DFT results

- rhombohedral ordered GaP0.2As0.2Sb0.6 in R3m, on the lattice of Al5PAsSb3: r²SCAN+rVV10 density of states within about 0.2 eV of the Fermi energy 0.026 states/eV per atom
- tetragonal BaGa4Ge3 in P4/mmm: DFT (LDA) density of states within about 0.2 eV of the Fermi energy 0.352 states/eV per atom
- cubic CaZnSn in F-43m: MS1 density of states within about 0.2 eV of the Fermi energy 0.129 states/eV per atom
- TiAl3-type Pd3In in I4/mmm, +2.25% uniaxial strain along [110]: DFT-r2SCAN density of states within about 0.2 eV of the Fermi energy 0.351 states/eV per atom, avg. Fermi velocity vF 7.423 10⁵ m/s, ΔE vs. the undeformed cell 2.356 meV/atom, uniaxial stress (tension positive) 1.996 GPa
- trigonal Sc3Zn2Ga in P-3m1: DFT-HSE06 density of states within about 0.2 eV of the Fermi energy 0.500 states/eV per atom
- Rh2Al3 in P-3m1, on the lattice of Pt2Al3: DFT-r2SCAN density of states within about 0.2 eV of the Fermi energy 0.567 states/eV per atom
- tetragonal TiRuAl2 in P4/mmm: DFT-PBEsol density of states within about 0.2 eV of the Fermi energy 0.930 states/eV per atom, avg. Fermi velocity vF 3.118 10⁵ m/s, G_Hill 85.67 GPa, polycrystalline Young's modulus (Hill) 215.8 GPa, elastic stiffness coefficient c11 257.0 GPa, elastic stiffness coefficient c12 96.75 GPa
- TaTi3Si2Ge2 in Pm: DFT (LDA) density of states within about 0.2 eV of the Fermi energy 0.556 states/eV per atom
- tetragonal CaTaIr2Al in I-4m2: HSE12s density of states within about 0.2 eV of the Fermi energy 0.486 states/eV per atom, G_Hill 43.13 GPa, polycrystalline Young's modulus (Hill) 118.0 GPa, elastic stiffness coefficient c11 190.9 GPa, elastic stiffness coefficient c12 123.4 GPa, elastic stiffness coefficient c13 118.9 GPa
- rhombohedral Li2BaMg2Ge2 in R-3m: DFT (LDA) density of states within about 0.2 eV of the Fermi energy 0.136 states/eV per atom
- monoclinic ordered Zr0.5Ti0.5Te2 in P2/m, +1.2% biaxial strain in the (100) plane: DFT (LDA) density of states within about 0.2 eV of the Fermi energy 0.348 states/eV per atom, ΔE vs. the undeformed cell 2.256 meV/atom, average in-plane stress (tensile positive) 1.169 GPa
- A15 Mo3Sn in Pm-3n, +1.6% biaxial strain in the (110) plane: TM density of states within about 0.2 eV of the Fermi energy 0.608 states/eV per atom, ΔE vs. the undeformed cell 9.903 meV/atom, average in-plane stress (tensile positive) 6.121 GPa
- Ga3AlBi3As in Pm: r²SCAN+SOC density of states within about 0.2 eV of the Fermi energy 0.074 states/eV per atom
- rhombohedral BaAu3 in R-3m: DFT-r2SCAN density of states within about 0.2 eV of the Fermi energy 0.262 states/eV per atom, isotropically averaged Drude plasma energy 4.345 eV, ab-plane unscreened plasma frequency 5.159 eV, intraband plasma energy for polarisation parallel to the c axis 1.848 eV, product of resistivity and electron mean free path, averaged over directions 23.59 10⁻¹⁶ Ω m², in-plane ρλ product 17.30 10⁻¹⁶ Ω m²
- L12 TiCo3, +1.5% biaxial strain in the (001) plane, other dimensions held: WC density of states within about 0.2 eV of the Fermi energy 1.111 states/eV per atom, avg. Fermi velocity vF 2.368 10⁵ m/s, spin polarization P close to the Fermi level -84.91 %, largest atomic spin magnetic moment 1.181 μB
- rhombohedral Sn2Si7C in R3m: DFT-PBEsol density of states within about 0.2 eV of the Fermi energy 0.121 states/eV per atom, G_Hill 46.86 GPa, polycrystalline Young's modulus (Hill) 119.0 GPa, elastic stiffness coefficient c11 148.7 GPa, elastic stiffness coefficient c12 51.50 GPa, elastic stiffness coefficient c13 47.77 GPa